Y2VPO8 in I-4m2 was studied in TPSSh (remark: doubtful: it includes the strain energy of another functional's geometry), where its alloy formation enthalpy from the I41/amd parent compounds YPO₄ and YVO₄ equals 6.966 meV atom⁻¹.